Simulation summary

La2SbTe3 (P4/nmm), (100) surface, 6.6 Å film by r²SCAN => mean NN distance 3.134 Å, separation of the film's two opposite outermost atomic planes 4.588 Å, minimum distance between any two atoms 3.058 Å
tetragonal strontium titanium oxide, magnesium incorporated on the strontium sublattice, site fraction 1/8 by r²SCAN => lattice constant a 5.480 Å, c lattice constant 7.800 Å, ⟨d_NN⟩ (dopant site, 12-fold coordination) 2.705 Å, ΔV_atom/V_atom -1.708 %
VRu2Zn (Fm-3m), neutral Ru-on-Zn antisite, 32-atom cell, from the pure elements by r²SCAN => E_f 0.96 eV
VRh2Ga (P4/mmm), Ru substituting for Rh, 1 in 16 by rev-vdW-DF2 (remark: doubtful: the result may owe much to the strain of another method's geometry) => DOS near E_F (about ±0.4 eV) 0.661 states/eV per atom
Ba2Cu2Cd2S5 (C2/m) by LDA+U => harmonic mean of the directional hole effective masses 0.463 m_e
Zn2SnAs3 (Cc), neutral Sn vacancy, 36-atom cell by r²SCAN => DOS near E_F (about ±0.4 eV) 0.327 states/eV per atom
BaZn2 (Imma) by HSE06 (remark: doubtful: it includes the strain energy of another functional's geometry) => E_form -0.15 eV atom⁻¹
LaRhBN (P4/nmm) by r²SCAN => DOS near E_F (about ±0.4 eV) 0.189 states/eV per atom